DFT results

Calculations on substitutional N on an O site with added F near the amorphous SiO<sub>2</sub>/amorphous InGaZnO<sub>4</sub> interface (3.0 Å into the amorphous InGaZnO4 from interface 1) with HISS (remark: one site in one model; a metastable level in HSE06; its depth differs with its charge; the same calculation in HSE06 missed its lab check) yield a (-1/-2) charge transition level above the a-InGaZnO<sub>4</sub> VBM of 2.17 eV.